Simulation summary

Cr3Si-type Nb$_{3}$Si, ruthenium atom occupying a niobium lattice site (RuNb), 1 in 24 | DFT (PBEsol) | electronic DOS in a window of about ±0.4 eV centered on the Fermi energy: 0.944 states/eV per atom
ZrSnSe$_{4}$ (space group P2$_{1}$/m, no. 11), 2D form, 1 layer | DFT-LDA | E$_{vac}$ − E$_{VBM}$: 6.02 eV
Y$_{5}$S$_{6}$ (space group C2/m, no. 12) | DFT (PBEsol) | average volume per atom: 22.0 Å3/atom
YZr$_{2}$Zn$_{9}$ (space group C2/m, no. 12), scandium atom occupying a zirconium lattice site (ScZr), 1 in 6 | hybrid DFT (HSE06) | electronic DOS in a window of about ±0.4 eV centered on the Fermi energy: 0.526 states/eV per atom
CuGaSi$_{2}$O$_{6}$ (space group R3, no. 146), neutral gallium antisite on the silicon site (GaSi) (site 2 of 2), 40-atom cell | PBEsol+D3(BJ) (remark: doubtful) | cell spin magnetic moment: 0.001 μ_B | largest on-site spin moment: 0.000 μ_B
Au$_{2}$GaSb (space group I$\bar{4}$2d, no. 122), (110) facet, 11.2 Å film | optB86b-vdW (remark: doubtful: it includes the strain energy of another functional's geometry) | surface formation energy: 0.58 J m⁻²
Al3Ga5N4P4 (space group P1) | hybrid DFT (HSE06) | energy of mixing ΔE$_{mix}$ (reference states: Ga$_{2}$NP and Al$_{2}$NP, both in space group Cm): 17.63 meV atom⁻¹
Mn$_{2}$Zr$_{3}$S$_{8}$ (space group C2/m, no. 12) | hybrid DFT (HSE06) | enthalpy of formation: -1.52 eV atom⁻¹
RhPt2 (space group I41/amd), (101) surface, 7.6 Å film | DFT (PBEsol) | surface formation energy: 2.55 J m⁻²
CrSeI (space group P21/m) | r2SCAN+rVV10 | average volume per atom: 26.9 Å3/atom
CaGa4O7 (space group C2/c), Ti substituting for Ca, 1 in 4 | DFT (r2SCAN) | unit cell dimension a: 12.96 Å | length of lattice vector b: 9.094 Å | cell length c: 5.598 Å | average bond length at the dopant site (5 nearest neighbors): 2.170 Å | change in average atomic volume: -1.574 %
BiSb$_{2}$GaTe$_{6}$ (space group P1, no. 1), 2D form, 1 layer | rVV10 | conduction band minimum below the vacuum level: 4.68 eV
La$_{2}$AgIn$_{3}$ (space group P3m1, no. 156) | DFT (r2SCAN) | average volume per atom: 27.9 Å3/atom
IrRh$_{2}$Al$_{3}$ (space group P4/mmm, no. 123), (110) facet, 8.4 Å film | DFT (r2SCAN) | vacuum work function: 4.99 eV
Ta$_{3}$Sn (space group P4/mmm, no. 123), neutral tantalum antisite on the tin site (TaSn), 32-atom cell | rVV10 | electronic DOS in a window of about ±0.4 eV centered on the Fermi energy: 0.713 states/eV per atom
Cs2O8IBr (space group I-4m2) | DFT (PBEsol) | energy of mixing ΔE$_{mix}$ (reference states: CsO$_{4}$Br and CsO$_{4}$I, both in space group I41/amd): 1.025 meV atom⁻¹